[r2SCAN] TcRu₃ (P6₃/mmc, No. 194): nearest-neighbour Tc–Ru distance = 2.65 angstrom